First-principles data

Compound & Space group & System & Method & Remark & Result \\
\hline
Sr2Pd4PAs3 & No. 115 & neutral As vacancy defect (VAs) (4-fold site), 40-atom supercell, referenced to the pure elements & MS-B86bl & doubtful: it includes the strain energy of another functional's geometry & formation energy E_f 1.04 eV \\
InAl2P3 & No. 9 & (0 1 0) surface, film thickness 5.9 Å & N12 & doubtful: it includes the strain energy of another functional's geometry & γ_surf 0.82 J/m2 \\